Calculated properties

At the HSE06 level, CsKTeF6 in P312 shows an energy at which optical absorption first reaches 10 per micrometre of 5.535 eV, a reflectance R at λ = 589 nm of 3.591 %, a refractive index n (λ = 589 nm) of 1.468, an absorption index k at 589 nm of 0.000, a refractive index n (λ = 193 nm) of 0.905 and an absorption index k at 193 nm of 1.269.
At the r2SCAN level, RbMgNaTe2 in I-4m2 shows a theoretical band gap of 2.40 eV.